DFT results

Within r²SCAN, the tetragonal Au2 Ni1 Zn1 (1 1 0) surface (P4mm, #99) (4.0 Å film) is found to have a work function of 4.89 eV. An ultrathin sheet of F2 O1 Re1 was studied in BLYP, where its work function equals 6.93 eV. Within r²SCAN, a (100) film of YPd2Ga (about 7 Å thick, with In for the outermost Ga) is found to have a work function of 4.35 eV. the tetragonal Ba2 Bi2 Sn1 (1 0 0) surface (P4/mbm, #127) (12.6 Å film) was studied in LDA, where its work function equals 3.06 eV. Within HSE06, the (110) surface of Ta2Ni2GeSi (Pmc21) (9.8 Å film) is found to have a work function of 5.14 eV. The (112̄0) face of hexagonal scandium monotelluride (ScTe) (P6₃/mmc, #194) (10.2 Å film) was studied in HISS, where its work function equals 3.19 eV. the tetragonal Au2 Hf1 Zr3 (1 1 0) surface (P4mm, #99) (4.6 Å film) was studied in LDA, where its work function equals 3.74 eV. the orthorhombic Ge3 Pt2 W1 (1 1 0) surface (Pmc2₁, #26) (10.1 Å film) was studied in HSE06, where its work function equals 4.74 eV. Within r²SCAN, the (101) surface of ScZrSe (P4/nmm) (10.4 Å film) is found to have a work function of 3.49 eV. A (010) thin film of Al1 In2 Ir2 Ni1 Ti3 (about 13 Å thick (on the ordered crystal's own axes), with Mg for the outermost In) was studied in r²SCAN, where its work function equals 4.19 eV. the trigonal C1 Mo2 N1 Ta2 (101̄0) surface (P3̄m1, #164) (13.4 Å film) was studied in r²SCAN, where its work function equals 3.85 eV. The (100) surface of D022 MoNi3 (I4/mmm) (5.3 Å film) was studied in HISS, where its work function equals 4.63 eV. Within PBEsol, the (0001) face of trigonal sodium bismuthide (Na₃Bi) (P3̄c1, #165) (14.4 Å film) is found to have a work function of 2.81 eV. Within HSE06, a (11-20) film of NiSnBi (about 8 Å thick (on the ordered crystal's own axes), with Pb for the outermost Sn) is found to have a work function of 4.17 eV. The (101) surface of Ti3Pd2 (P4/mmm) (5.6 Å film) was studied in PBEsol, where its work function equals 4.08 eV. the cubic Cr1 Nb1 (1 1 0) surface (Pm3̄m, #221) (4.3 Å film) was studied in r²SCAN, where its work function equals 4.43 eV.